Calculations on a free-standing (001) nanofilm (thickness 0.59 nm) of tantalum arsenide [I41md] (4 atomic layers thick, inequivalent surfaces, Ta-terminated top covered by an ordered fluorine overlayer at 8.4 atoms nm⁻²) with r2SCAN meta-GGA yield an electronic density of states D(EF) per atom of the conducting material of 0.502 states/(eV atom). Calculations on a Zn atom (neighbours O at 1.84, 1.90 and 1.97 Å; nearest metal Ga at 3.05 Å) in amorphous Ga-Zn oxide (Ga:Zn = 1:1) (defect-free, quenched sample 3) with HSE06 ΔSCF on r2SCAN geometries (remark: not checked against measurements; a learned potential made the glass) yield a Zn 2p binding energy relative to the average for zinc in the defect-free film of 0.64 eV.